DFT results

Formula	Space group	Case	Method	Remark	Result	experiment
TlCrF6	R-3	+1.5% biaxial strain in the (0001) plane, other dimensions held	DFT (LDA)	-	largest local magnetic moment (spin contribution) 2.342 μB; E_MCA (positive: easy axis, negative: easy plane) -0.006 meV per atom; uniaxial magnetocrystalline anisotropy constant K_u (positive for easy axis) -0.070 MJ/m³; orbital moment m_orb of the most strongly magnetic element -0.046 μB; strain energy per atom 1.294 meV per atom; half-trace of the in-plane stress tensor (compression negative) 1.024 GPa	-
Co2Pt2NiAl5	Amm2	+2.4% uniaxial strain along [010]	DFT-HSE06	doubtful	largest local magnetic moment (spin contribution) 1.326 μB	-
MnF2	I4/mmm	-	TM	-	largest local magnetic moment (spin contribution) 4.585 μB	MnF2 (rutile, P42/mnm): ordered moment = 5 μB (for Mn)
KRuO3	No. 14	-	DFT-r2SCAN	doubtful	largest local magnetic moment (spin contribution) 0.638 μB	-
NiRhF6	No. 149	-	r²SCAN-L	-	largest local magnetic moment (spin contribution) 1.752 μB	-
RbCrS2O8	No. 147	on the lattice of KCrS2O8	DFT-PBEsol	-	largest local magnetic moment (spin contribution) 2.764 μB; E_MCA (positive: easy axis, negative: easy plane) 0.002 meV per atom; uniaxial magnetocrystalline anisotropy constant K_u (positive for easy axis) 0.022 MJ/m³; orbital moment m_orb of the most strongly magnetic element -0.038 μB	-
KOsOCl4	No. 12	-	HSE06+D3(BJ)	doubtful: the k-mesh, or the interpolation on it, may be too coarse	largest local magnetic moment (spin contribution) 0.749 μB	-
CsOsBr6	R-3m	at 4 GPa	DFT (LDA)	doubtful: a missing or small moment may come from starting with too little spin, or none	largest local magnetic moment (spin contribution) 0.501 μB	-
Mg2MnSe3	No. 44	-	MS2	-	largest local magnetic moment (spin contribution) 4.262 μB	-
Ru6CoNi3	P4mm	-2.4% biaxial strain in the (001) plane	DFT-PBEsol	doubtful	largest local magnetic moment (spin contribution) 0.704 μB	-
Cr2Co3	No. 139	-	DFT-PBEsol	doubtful	largest local magnetic moment (spin contribution) 0.364 μB	-
KNp2Se6	No. 71	-	HISS	-	largest local magnetic moment (spin contribution) 2.962 μB	-
MnGe4Te5	No. 79	-	DFT-r2SCAN	not the ground state	largest local magnetic moment (spin contribution) 4.566 μB	-
Sc4CoPt3	No. 25	-	vdW-DF-cx	doubtful: the smearing may have much effect on the result	largest local magnetic moment (spin contribution) 0.002 μB	-
LaGdH2I4	C2/m	-	r²SCAN+D3(BJ)	-	largest local magnetic moment (spin contribution) 6.955 μB	-
SrReF6	R-3	-	vdW-DF	-	largest local magnetic moment (spin contribution) 2.221 μB	-
SrMnCl4	No. 10	spins up-up-down	DFT-HSE06	-	largest local magnetic moment (spin contribution) 4.589 μB; relative total energy (ferromagnetic start = 0) -0.149 meV per Mn atom	-
MoTlOCl4	C2	+3% uniaxial strain along [001]	r²SCAN+rVV10	-	largest local magnetic moment (spin contribution) 0.839 μB; strain energy per atom 1.841 meV per atom; uniaxial tensile stress (negative in compression) 0.886 GPa	-
NaFeF6	R-3	-	DFT-r2SCAN	-	largest local magnetic moment (spin contribution) 2.507 μB	-
Pu2O2S	No. 164	-	PBEsol+U+SOC	-	largest local magnetic moment (spin contribution) 4.624 μB; highest atom-resolved orbital moment m_L in absolute value 2.651 μB	-
CsCrTe2	No. 160	+1% biaxial strain in the (0001) plane	DFT-PBEsol	-	largest local magnetic moment (spin contribution) 3.097 μB; E_MCA (positive: easy axis, negative: easy plane) 0.042 meV per atom; uniaxial magnetocrystalline anisotropy constant K_u (positive for easy axis) 0.215 MJ/m³; orbital moment m_orb of the most strongly magnetic element 0.034 μB; strain energy per atom 1.288 meV per atom; half-trace of the in-plane stress tensor (compression negative) 0.687 GPa	-
HfMoSn2Se8	No. 12	-2.25% biaxial strain in the (010) plane	DFT-HSE06	-	largest local magnetic moment (spin contribution) 1.730 μB	-
GdNbO4	C2/c	+3% biaxial strain in the (001) plane, other dimensions held	DFT-HSE06	-	largest local magnetic moment (spin contribution) 6.954 μB	-
Ba2CuFeO3S	No. 129	-3.6% biaxial strain in the (100) plane, other dimensions held	DFT-HSE06	-	largest local magnetic moment (spin contribution) 4.133 μB	-
LiOsP2O6	No. 160	-	DFT-PBEsol	-	largest local magnetic moment (spin contribution) 1.860 μB	-
RbPuCO5	No. 194	-	mBEEF	-	largest local magnetic moment (spin contribution) 3.268 μB	-
CsVCl3	No. 194	-	DFT-HSE06	-	largest local magnetic moment (spin contribution) 1.800 μB	ordered moment = 1.9 μB (CsNiCl3 type, single crystal, for V, extrapolated to 0 K)
RuInO4	P21/c	+1.5% biaxial strain in the (001) plane	DFT-HSE06	-	largest local magnetic moment (spin contribution) 2.125 μB	-
CrMoN2	No. 123	at 3 GPa	HSE03	doubtful: the run may have ended in a false, metastable or unconverged electronic or spin state	largest local magnetic moment (spin contribution) 2.758 μB	-
GdSBr	No. 129	-	B3PW91	-	largest local magnetic moment (spin contribution) 6.857 μB	-
infinite-layer YNiO2	No. 123	-	DFT (LDA)	doubtful	largest local magnetic moment (spin contribution) 0.000 μB	-
LaMnSbO6	No. 149	-2% biaxial strain in the (0001) plane	DFT-HSE06	-	largest local magnetic moment (spin contribution) 2.736 μB	-